Calculated properties

## Li2YAcTe4 (P2/m)
r²SCAN+rVV10 results
electron DOS effective mass: 0.60 m₀
CB effective density of states at room temperature: 1.2e+19 cm⁻³
splitting between the lowest and second-lowest conduction bands: 0.10 eV
mh*: 0.63 m₀
hole density-of-states effective mass: 1.3 m₀
NV (300 K): 3.5e+19 cm⁻³